First-principles data

Q: What does r2SCAN with the coupling to phonons give for C$_{4}$NNb$_{4}$Sc (I4/mmm) (spin-orbit: if heavy)?
A: The electronic heat capacity coefficient calculated with r2SCAN, after any correction for spin-orbit interaction is 14.35 mJ/(mol K²).

Task: estimate the r2SCAN with the coupling to phonons result for CoAl4Si (I4/mcm) (spin-orbit: if heavy).
Answer: electronic heat capacity coefficient calculated with r2SCAN, after any correction for spin-orbit interaction 8.34 mJ/(mol K²)

Q: What does r2SCAN with the coupling to phonons give for Nb$_{2}$Ti (P$\bar{3}$m1)?
A: The electronic heat capacity coefficient calculated with r2SCAN, after any correction for spin-orbit interaction is 17.32 mJ/(mol K²).

Task: estimate the r2SCAN with the coupling to phonons result for ZrGe (Cmcm) (spin-orbit: if heavy).
Answer: electronic heat capacity coefficient calculated with r2SCAN, after any correction for spin-orbit interaction 1.66 mJ/(mol K²)

Task: estimate the r2SCAN with the coupling to phonons result for AlN$_{5}$Ti$_{4}$ (R$\bar{3}$m) (spin-orbit: if heavy).
Answer: electronic heat capacity coefficient calculated with r2SCAN, after any correction for spin-orbit interaction 12.54 mJ/(mol K²)

Q: What does r2SCAN with the coupling to phonons give for InN$_{3}$Y$_{4}$ (P6$_{3}$/mmc) (spin-orbit: if heavy)?
A: The electronic heat capacity coefficient calculated with r2SCAN, after any correction for spin-orbit interaction is 5.90 mJ/(mol K²).

Q: What does r2SCAN with the coupling to phonons give for Cu$_{2}$Si$_{2}$Sr (I4/mmm)?
A: The electronic heat capacity coefficient calculated with r2SCAN, after any correction for spin-orbit interaction is 4.71 mJ/(mol K²).

Task: estimate the r2SCAN with the coupling to phonons result for CaGa$_{4}$NaP$_{4}$ (P$\bar{3}$m1) (spin-orbit: if heavy).
Answer: electronic heat capacity coefficient calculated with r2SCAN, after any correction for spin-orbit interaction 9.97 mJ/(mol K²)

Q: What does r2SCAN with the coupling to phonons give for Mg$_{3}$RuY$_{2}$ (P4/mmm) (spin-orbit: if heavy)?
A: The electronic heat capacity coefficient calculated with r2SCAN, after any correction for spin-orbit interaction is 7.43 mJ/(mol K²).

Task: estimate the r2SCAN with the coupling to phonons result for Al$_{2}$GaMoNb$_{4}$ (I4/mcm).
Answer: electronic heat capacity coefficient calculated with r2SCAN, after any correction for spin-orbit interaction 11.20 mJ/(mol K²)

Task: estimate the r2SCAN with the coupling to phonons result for C$_{2}$TiV (I4$_{1}$/amd) (spin-orbit: if heavy).
Answer: electronic heat capacity coefficient calculated with r2SCAN, after any correction for spin-orbit interaction 4.50 mJ/(mol K²)

Task: estimate the r2SCAN with the coupling to phonons result for C$_{2}$Y$_{3}$ (P$\bar{3}$m1).
Answer: electronic heat capacity coefficient calculated with r2SCAN, after any correction for spin-orbit interaction 4.44 mJ/(mol K²)